Calculated properties

compound; space group; case; theory; result
ordered Mg0.5Cd0.5S; P4/mmm; with the lattice vectors of MgCdSe2; PBEsol; lowest q = 0 optical phonon frequency ν_opt (minus sign if imaginary) 63.23 cm-1
ordered HgSe0.5Te0.5; I-42d; -; PBEsol; "lowest q = 0 optical phonon frequency ν_opt (minus sign if imaginary) 18.30 cm-1; directionally averaged lattice thermal conductivity κ_L at 300 K 1.091 W/(m K); κ_L perpendicular to c at 300 K 1.103 W/(m K); c-axis lattice thermal conductivity at 300 K 1.066 W/(m K); isotopically pure lattice thermal conductivity κ_pure at 300 K, averaged over x, y and z 1.092 W/(m K)"